Computed values

According to PET-MAD-S 1.6 (machine-learned potential), the Sc_{Al}^0 defect in MgSc4CdAl2 intermetallic (R-3m) (32-atom cell, from the pure elements) has a defect formation energy of 1.4 eV.
At the PBE level, the (111) face of PdMg3 intermetallic (Pm-3m) (12.0 Å film) shows a work function of 4.0 eV.
At the MACE-MPA-0 (machine-learned potential) level, BiCdO2Br (P21/m) shows a volume of 22 Å³ per atom.
According to r2SCAN+D4, the Sb_{Si} defect in beta-trisilicon tetranitride (1 in 18) has a net spin moment of the cell of 1 μB and a largest spin moment on one atom of 0.166 μB.
According to LDA, the Va_{N}^0 defect (site 1 of 2) in β-trigermanium tetranitride (28-atom cell) has a calculated widest gap near the Fermi level of 0.345 eV and a calculated gap between filled and empty levels of 0.000 eV.
At the EAM (force field) level, the (010) face of Mo4Ag intermetallic (Fmmm) (4.4 Å film) shows a surface energy of 1.8 J/m².
According to PBEsol, a NiLaBN(100) slab (P4/nmm) (7.5 Å film) has a density of states within about 0.2 eV of the Fermi level of 0.513 states/eV per atom.
At the RPBE level, the (100) face of HfSnS4 (hafnium tin sulfide) (P21) (12.4 Å film) shows an ionization potential of 6.3 eV.
At the RPBE level, the (111) surface of W (Im-3m) (12.9 Å film) shows a density of states within about 0.2 eV of the Fermi level of 0.615 states/eV per atom.
According to LDA, a Ge2STe(010) slab (Cm) (8.0 Å film) has an ionization potential of 5.0 eV.
According to HSE06@PBE, In4AlGa3P8 (indium aluminum gallium phosphide) (P3m1) has a calculated band gap of 1.7 eV.
According to PW91, the (001) face of Ti4NbN5 (titanium niobium nitride) (Immm) (22.8 Å film) (remark: doubtful: it includes the strain energy of another functional's geometry) has a surface energy of 2.7 J/m².
According to PBE, the (100) surface of LaPdGa3 (I-4m2) (8.5 Å film) has a density of states within about 0.2 eV of the Fermi level of 0.393 states/eV per atom.
According to rev-vdW-DF2, a sheet of GeSnSTe (Amm2) (1 layer) has a mean distance to the nearest neighbour of 2.649 Å, a height between the outermost atoms of 2.916 Å and a lattice constant a of 4.192 Å.
According to PBE, a nanosheet of W3MoS4Te4 (remark: doubtful: the cell and its end members may not have kept one structure) has an energy of mixing from WSTe and MoSTe as such sheets of -2.090 meV/atom.
According to r2SCAN+rVV10, Al5BN6 (P-62m) has a bulk modulus of 108 GPa.